First-principles data

harmonic transition-state theory on RPBE//rev-vdW-DF2 run on reaction Rh(acac)(cod)* → Rh(acac)* + cod* on Rh(211) precovered with 1.1 acac per nm², 1.78 nm² cell, acac: acetylacetonate, cod: 1,5-cyclooctadiene (remark: the barrier may be far too high, as the path may not begin at the reactant's lowest pose; close to its periodic image, so may depend on the cell's size; DFT didn't follow the whole path; may be too fast, as any rise to the separated fragments isn't counted; the reactant is unbound in this method, so this means little) finished: log10 of the forward rate constant in s⁻¹ at 200 °C = 3.3, log10 of the forward rate constant in s⁻¹ at 300 °C = 5.1, log10 of the forward rate constant in s⁻¹ at 400 °C = 6.3
harmonic transition-state theory on RPBE//rev-vdW-DF2 run on the reaction N2H4* → NH2NH* + H* on Ir(211) precovered with 1.6 (EtCp) per nm², 1.82 nm² cell finished: log10 of the forward rate constant in s⁻¹ at 200 °C = 7.5, log10 of the forward rate constant in s⁻¹ at 300 °C = 8.5, log10 of the forward rate constant in s⁻¹ at 400 °C = 9.1, log₁₀(k_−1/s⁻¹), reverse step, per site with θ = 1 for each reacting adsorbate, T = 300 °C = 1.0